crystal	case	functional	remark	initial-state oxygen 1s core-electron binding energy minus its mean value in the film without defects [eV]	defect-induced initial-state shift in the O 1s binding energy of the same atom [eV]
amorphous multicomponent oxide with In, Ga and Zn cations in a mole ratio of 2:1:3	O atom (bonded to 2 In and 2 Zn; to 1 In and 2 Zn without the defect; 2.90 Å from the defect) at interstitial H (charge -1; as H on metal; nearest metals Zn at 1.7 Å, In at 1.9 Å, Zn at 2.9 Å, Zn at 3.4 Å and Ga at 3.5 Å)	r2SCAN	not checked against measurements; a learned potential made the glass; usually not the lowest form at this charge; includes a lasting rearrangement of the glass; without the cell's charged background, about 0.2 eV higher per unit of positive charge; with the core hole its sign may differ	0.34	0.44
a-Ga-Zn-O (cation ratio Ga:Zn = 1:1)	O atom (bonded to 3 Ga; 3.28 Å from the defect) at an O vacancy (charge +2; the missing O was bonded to 2 Ga and 1 Zn; nearest metals Zn at 1.5 Å, Ga at 2.1 Å, Ga at 2.9 Å, Zn at 3.1 Å and Ga at 3.3 Å)	r2SCAN	not checked against measurements; a learned potential made the glass; includes a lasting rearrangement of the glass; without the cell's charged background, about 0.2 eV higher per unit of positive charge; with the core hole its sign may differ	0.49	0.20
amorphous In-Ga oxide (In:Ga = 1:1)	O atom (bonded to 3 In and 1 Ga; 3.20 Å from the defect) at an O vacancy holding one H (charge +1; as H on metal; the missing O was bonded to 1 In and 2 Ga; nearest metals Ga at 1.6 Å, In at 2.2 Å, Ga at 2.8 Å, In at 3.4 Å and Ga at 3.6 Å)	r2SCAN	not checked against measurements; a learned potential made the glass; includes a lasting rearrangement of the glass; without the cell's charged background, about 0.2 eV higher per unit of positive charge; with the core hole its sign may differ	0.50	0.13
amorphous In-Zn oxide (In:Zn = 2:1)	O atom (bonded to 1 In and 2 Zn; to 2 In and 2 Zn without the defect; 3.48 Å from the defect) at an O vacancy (charge 0; the missing O was bonded to 3 In and 1 Zn; nearest metals In at 1.6 Å, Zn at 1.8 Å, In at 2.0 Å, In at 2.9 Å and In at 3.7 Å)	r2SCAN	not checked against measurements; a learned potential made the glass; includes a lasting rearrangement of the glass; with the core hole its sign may differ	-0.55	-0.28
am-In2O3	O atom (bonded to 4 In; to 3 In without the defect; 2.37 Å from the defect) at interstitial H (charge -1; as H on metal; nearest metals In at 1.8 Å, In at 2.0 Å, In at 2.9 Å, In at 3.1 Å and In at 3.1 Å)	r2SCAN	not checked against measurements; a learned potential made the glass; usually not the lowest form at this charge; includes a lasting rearrangement of the glass; without the cell's charged background, about 0.2 eV higher per unit of positive charge; with the core hole its sign may differ	0.04	0.27
amorphous multicomponent oxide with In, Ga and Zn cations in a mole ratio of 1:1:4	O atom (bonded to 1 In, 1 Ga and 1 Zn; 3.38 Å from the defect) at interstitial H (charge -1; as a hydroxyl; nearest metals Ga at 2.4 Å, Ga at 2.6 Å, Ga at 2.6 Å, Zn at 2.7 Å and Zn at 2.8 Å)	r2SCAN	not checked against measurements; a learned potential made the glass; it may ionize in a larger cell; metals trap two of the electrons, and in HSE06 such forms are almost never as stable as charge +1; includes a lasting rearrangement of the glass; without the cell's charged background, about 0.2 eV higher per unit of positive charge; with the core hole its sign may differ	0.35	0.01
amorphous multicomponent oxide with In, Ga and Zn cations in a mole ratio of 5:1:3	O atom (bonded to 2 In and 2 Zn; 3.70 Å from the defect) at interstitial H (charge +1; as a hydroxyl; nearest metals In at 2.6 Å, In at 2.6 Å, In at 2.7 Å, In at 2.7 Å and In at 2.8 Å)	r2SCAN	not checked against measurements; a learned potential made the glass; without the cell's charged background, about 0.2 eV higher per unit of positive charge; with the core hole its sign may differ	-0.01	0.04
a-Ga-Zn-O (cation ratio Ga:Zn = 2:1)	O atom (bonded to 2 Ga and 1 Zn; 3.46 Å from the defect) at interstitial H (charge -1; as a hydroxyl; nearest metals Ga at 2.2 Å, Ga at 2.2 Å, Zn at 2.4 Å, Ga at 2.9 Å and Ga at 3.1 Å)	r2SCAN	not checked against measurements; a learned potential made the glass; metals trap two of the electrons; without the cell's charged background, about 0.2 eV higher per unit of positive charge; with the core hole its sign may differ	-0.09	-0.06
amorphous Ga-Zn oxide (Ga:Zn = 1:2)	O atom (neighbours Ga at 1.86 Å (which has 5 O), Zn at 1.96 Å (4 O), Zn at 2.00 Å (3 O); 3.05 Å from the defect) at interstitial H (charge -1; as H on metal; nearest metals Zn at 1.7 Å, Zn at 1.8 Å, Zn at 2.7 Å, Zn at 3.0 Å and Zn at 3.3 Å)	r2SCAN	not checked against measurements; a learned potential made the glass; usually not the lowest form at this charge; includes a lasting rearrangement of the glass; without the cell's charged background, about 0.2 eV higher per unit of positive charge; with the core hole its sign may differ	-0.39	-0.26
a-In-Ga-O (cation ratio In:Ga = 1:2)	O atom (bonded to 3 Ga; 3.86 Å from the defect) at interstitial H (charge -1; as a hydroxyl; nearest metals Ga at 2.4 Å, Ga at 2.5 Å, Ga at 2.6 Å, Ga at 2.6 Å and In at 2.8 Å)	r2SCAN	not checked against measurements; a learned potential made the glass; metals trap two of the electrons, and in HSE06 such forms are almost never as stable as charge +1; includes a lasting rearrangement of the glass; without the cell's charged background, about 0.2 eV higher per unit of positive charge; with the core hole its sign may differ	0.67	-0.11
a-Ga-Zn-O (cation ratio Ga:Zn = 1:5)	O atom (neighbours Ga at 1.86 Å (which has 4 O), Zn at 2.00 Å (4 O), Zn at 2.01 Å (2 O), Zn at 2.31 Å (4 O); 2.87 Å from the defect) at an O vacancy with one H 2.3 Å away (charge -1; as H on metal; the missing O was bonded to 1 Ga and 3 Zn; the metals nearest to the vacant site are Zn at 1.3 Å, Ga at 1.5 Å, Zn at 2.0 Å, Zn at 2.4 Å and Zn at 3.5 Å)	r2SCAN	not checked against measurements; a learned potential made the glass; metals trap two of the electrons, and in HSE06 such forms are almost never as stable as charge +1; without the cell's charged background, about 0.2 eV higher per unit of positive charge; with the core hole its sign may differ	0.28	0.48
amorphous multicomponent oxide with In, Ga and Zn cations in a mole ratio of 1:4:1	O atom (bonded to 2 In and 2 Ga; to 1 In and 2 Ga without the defect; 3.36 Å from the defect) at an O vacancy holding one H (charge -1; as H on metal; the missing O was bonded to 1 In and 2 Ga; nearest metals In at 1.8 Å, Ga at 1.8 Å, Ga at 2.4 Å, Ga at 3.2 Å and Ga at 3.3 Å)	r2SCAN	not checked against measurements; a learned potential made the glass; metals trap two of the electrons, and in HSE06 such forms are almost never as stable as charge +1; without the cell's charged background, about 0.2 eV higher per unit of positive charge; with the core hole its sign may differ	-0.23	0.08
amorphous multicomponent oxide with In, Ga and Zn cations in a mole ratio of 3:1:1	O atom (bonded to 2 In and 2 Ga; 3.39 Å from the defect) at an O vacancy holding two H (charge +2; as one H on metal and a hydroxyl; the missing O was bonded to 4 In; nearest metals In at 2.1 Å, In at 2.5 Å, In at 2.6 Å, In at 3.1 Å and In at 3.7 Å)	r2SCAN	not checked against measurements; a learned potential made the glass; without the cell's charged background, about 0.2 eV higher per unit of positive charge; with the core hole its sign may differ	0.43	0.02
am-Ga2O3	O atom (bonded to 3 Ga; 2.72 Å from the defect) at an O vacancy holding two H (charge +2; as one H on metal and a hydroxyl; the missing O was bonded to 3 Ga; nearest metals Ga at 1.8 Å, Ga at 1.9 Å, Ga at 2.3 Å, Ga at 3.0 Å and Ga at 3.7 Å)	r2SCAN	not checked against measurements; a learned potential made the glass; without the cell's charged background, about 0.2 eV higher per unit of positive charge; with the core hole its sign may differ	0.45	0.09
amorphous multicomponent oxide with In, Ga and Zn cations in a mole ratio of 1:3:6	O atom (bonded to 1 In and 2 Zn; to 1 Ga and 2 Zn without the defect; 2.16 Å from the defect) at an O vacancy holding one H (charge -1; as H on metal; the missing O was bonded to 1 Ga and 3 Zn; nearest metals Ga at 1.8 Å, Zn at 2.0 Å, Zn at 2.0 Å, Zn at 2.6 Å and In at 3.3 Å)	r2SCAN	not checked against measurements; a learned potential made the glass; it may ionize in a larger cell; metals trap two of the electrons, and in HSE06 such forms are almost never as stable as charge +1; without the cell's charged background, about 0.2 eV higher per unit of positive charge; with the core hole its sign may differ	-0.59	-0.25
a-In-Zn-O (cation ratio In:Zn = 1:3)	O atom (bonded to 1 In and 3 Zn; 3.00 Å from the defect) at interstitial H (charge -1; as H on metal; nearest metals Zn at 1.6 Å, Zn at 1.7 Å, Zn at 2.8 Å, Zn at 3.1 Å and Zn at 3.2 Å)	r2SCAN	not checked against measurements; a learned potential made the glass; usually not the lowest form at this charge; includes a lasting rearrangement of the glass; without the cell's charged background, about 0.2 eV higher per unit of positive charge; with the core hole its sign may differ	0.26	-0.18